{"formula": "LiYCu2Sb2", "sg": "P-3m1", "xc": "r²SCAN+rVV10", "shear modulus μ [GPa]": 39, "elastic modulus (E) [GPa]": 100}
{"formula": "TmCoB", "sg": "P4/nmm", "xc": "r²SCAN", "shear modulus μ [GPa]": 76, "elastic modulus (E) [GPa]": 181}
{"formula": "Ir7WN16", "sg": "P1", "xc": "r²SCAN", "shear modulus μ [GPa]": 187, "elastic modulus (E) [GPa]": 477}
{"formula": "SrMnN2", "sg": "P2_1/c", "xc": "r²SCAN", "shear modulus μ [GPa]": 28, "elastic modulus (E) [GPa]": 76}
{"formula": "NaFe3O5", "sg": "Pnnm", "xc": "r²SCAN+U", "shear modulus μ [GPa]": 64, "elastic modulus (E) [GPa]": 164}
{"formula": "MgNi2Si2", "sg": "I4/mmm", "xc": "r²SCAN", "shear modulus μ [GPa]": 31, "elastic modulus (E) [GPa]": 85}
{"formula": "La11V4O26", "sg": "P-1", "xc": "r²SCAN+U", "shear modulus μ [GPa]": 41, "elastic modulus (E) [GPa]": 106}
{"formula": "AgCrSe2", "sg": "R3m", "xc": "r²SCAN+rVV10", "shear modulus μ [GPa]": 25, "elastic modulus (E) [GPa]": 68}
{"formula": "ZnAu2O4", "sg": "I4_1/amd", "xc": "r²SCAN+U+rVV10", "shear modulus μ [GPa]": 28, "elastic modulus (E) [GPa]": 77}
{"formula": "KLaCuTe4", "sg": "P4/nmm", "xc": "r²SCAN+rVV10", "shear modulus μ [GPa]": 18, "elastic modulus (E) [GPa]": 46}
{"formula": "Ni5Si", "sg": "Cmmm", "xc": "r²SCAN", "shear modulus μ [GPa]": 99, "elastic modulus (E) [GPa]": 259}
{"formula": "WGe2", "sg": "P6_222", "xc": "r²SCAN", "shear modulus μ [GPa]": 109, "elastic modulus (E) [GPa]": 275}
{"formula": "CdSiAsP", "sg": "Cc", "xc": "r²SCAN+rVV10", "shear modulus μ [GPa]": 38, "elastic modulus (E) [GPa]": 98}
{"formula": "Ta2Nb5", "sg": "I4/mmm", "xc": "r²SCAN+rVV10", "shear modulus μ [GPa]": 39, "elastic modulus (E) [GPa]": 110}
{"formula": "Hf3AuN", "sg": "Cmcm", "xc": "r²SCAN", "shear modulus μ [GPa]": 93, "elastic modulus (E) [GPa]": 239}
{"formula": "HoFeSi3", "sg": "Cmmm", "xc": "r²SCAN", "shear modulus μ [GPa]": 72, "elastic modulus (E) [GPa]": 179}